AsSe2 in C2
functional: DFT (r2SCAN)
bulk modulus B: 13 GPa

BaAl12O19 in P63mc
functional: DFT (r2SCAN)
bulk modulus B: 206 GPa

B2 Nb2 Os1 in P4/mnc
functional: DFT (r2SCAN)
bulk modulus B: 300 GPa

O1 Sc1 Ti1 in P4/nmm
functional: DFT (r2SCAN)
bulk modulus B: 149 GPa

Bi2 In2 Se5 in P-3m1
functional: r2SCAN+rVV10
bulk modulus B: 31 GPa

C1 Hf3 Sb1 in Cmcm
functional: DFT (r2SCAN)
bulk modulus B: 153 GPa

Mg1 O1 Sc2 in P6_3/mmc
functional: r2SCAN+rVV10
bulk modulus B: 84 GPa

beta-Li3PO4
functional: r2SCAN+rVV10
bulk modulus B: 80 GPa

As4 Sc5 Te1 in Immm
functional: r2SCAN+rVV10
bulk modulus B: 89 GPa

Ca3HgO4 in Pmmn
functional: r2SCAN+rVV10
bulk modulus B: 97 GPa

TiV2C in P4/nmm
functional: DFT (r2SCAN)
bulk modulus B: 188 GPa

W5Si3 in I4/mcm
functional: DFT (r2SCAN)
bulk modulus B: 288 GPa

Cs4Re6S13 in C2/c
functional: r2SCAN+rVV10
bulk modulus B: 35 GPa

C4 Ni1 Sc3 in Immm
functional: DFT (r2SCAN)
bulk modulus B: 185 GPa

Bi2 Cr1 Ti4 in I4/mcm
functional: DFT (r2SCAN)
bulk modulus B: 72 GPa

B2 PdAl in Pm-3m
functional: DFT (r2SCAN)
bulk modulus B: 172 GPa

Li6Sr5 in Cmmm
functional: DFT (PBEsol)
bulk modulus B: 14 GPa

Ga4 Mg1 Mn1 Se8 in P-4
functional: r2SCAN+rVV10
bulk modulus B: 41 GPa

Ti2CdN in P63/mmc
functional: DFT (r2SCAN)
bulk modulus B: 142 GPa

C1 Ga1 Zr3 in Cmcm
functional: DFT (r2SCAN)
bulk modulus B: 140 GPa

Pt
functional: r2SCAN+rVV10
bulk modulus B: 286 GPa
experiment: bulk modulus = 278.3 GPa (298 K, isothermal)

Cr1 Li3 O8 V4 in C2/m
functional: r2SCAN+U
bulk modulus B: 145 GPa

Sc9Al3O2 in P-3m1
functional: DFT (r2SCAN)
bulk modulus B: 91 GPa

Cd5 O1 S4 in I-4
functional: r2SCAN+rVV10
bulk modulus B: 70 GPa